| compound | space group | system | theory | remark | defect formation energy [eV] |
|---|---|---|---|---|---|
| AlH3 | Cmcm | neutral H vacancy (site 4 of 4), 72-atom cell, Al-rich | DFT-HSE06 | doubtful: it includes the strain energy of another functional's geometry | 1.3 |
| Ti$_{2}$WHfO$_{8}$ | Cmmm, No. 65 | neutral Hf$_{\mathrm{Ti}}$ defect, relative to the pure elements, supercell of 24 atoms | DFT-r2SCAN | doubtful | -0.9 |
| MnRbAs | P4/nmm, No. 129 | neutral As$_{\mathrm{Mn}}$ defect, relative to the pure elements, supercell of 24 atoms | SevenNet-l3i5 (machine-learned potential) | - | 0.7 |
| IrCa$_{2}$Sr | Cmcm, No. 63 | neutral Ca$_{\mathrm{Sr}}$ defect, relative to the pure elements, supercell of 24 atoms | r2SCAN+SOC | doubtful: it includes the strain energy of another functional's geometry | -0.1 |